Calculated properties

Crystal	Symmetry	Case	Theory	Remark	Substitution energy E$_{sub}$ [eV]
InGa$_{4}$As$_{2}$Sb$_{3}$	F222, no. 22	Ge-for-Ga substitution (site 2 of 2), 1 in 12	rev-vdW-DF2	doubtful: it includes the strain energy of another functional's geometry	0.91